{"formula": "V_O in a-In-Zn-O (In:Zn = 1:2)", "xc": "HISS", "remark": "a learned potential made the glass; not checked against measurements", "standard deviation among samples of the long-range migration barrier measured from the deepest site, charge +2 [eV]": 0.24}
{"formula": "H_i in a-In-Mg-O (In:Mg = 5:1)", "xc": "DD-PBE0", "remark": "a learned potential made the glass; the activation energy is too high, to judge by measurements on In-Ga-Zn oxides", "standard deviation among samples of the long-range migration barrier measured from the deepest site, charge +1 [eV]": 0.22}
{"formula": "V_O in amorphous In-Ga-Zn-O (In:Ga:Zn = 5:1:6 at. ratio)", "xc": "HSE06 (relaxed in HSE06)", "remark": "a learned potential made the glass; not checked against measurements", "standard deviation among samples of the long-range migration barrier measured from the deepest site, charge +2 [eV]": 0.17}
{"formula": "interstitial H in a non-crystalline In-Si-Zn mixed oxide (In:Si:Zn = 3:1:2 by moles of metal)", "xc": "hybrid DFT (HSE06)", "remark": "a learned potential made the glass; the activation energy is too high, to judge by measurements on In-Ga-Zn oxides", "standard deviation among samples of the long-range migration barrier measured from the deepest site, charge +1 [eV]": 0.12}
{"formula": "H_i in a-Ga-Zn-O (Ga:Zn = 1:5)", "xc": "HSE06 (relaxed in HSE06)", "remark": "a learned potential made the glass; the activation energy is too high, to judge by measurements", "standard deviation among samples of the long-range migration barrier measured from the deepest site, charge +1 [eV]": 0.24}
{"formula": "interstitial H in amorphous In-Sn oxide (In:Sn = 9:1)", "xc": "HSE06 (relaxed in HSE06)", "remark": "a learned potential made the glass; the activation energy is too high, to judge by measurements on In-Ga-Zn oxides", "standard deviation among samples of the long-range migration barrier measured from the deepest site, charge +1 [eV]": 0.17}